Computed values

intermetallic Mg3IrPd2In3 (P-62m) by r²SCAN => compression modulus 92 GPa
scandium palladium silicide Sc2PdSi3 (Fmmm) by r²SCAN => optical reflectivity R at 450 nm 47 %, optical reflectivity R at 550 nm 51 %, optical reflectivity R at 633 nm 51 %, optical reflectivity R at 650 nm 51 %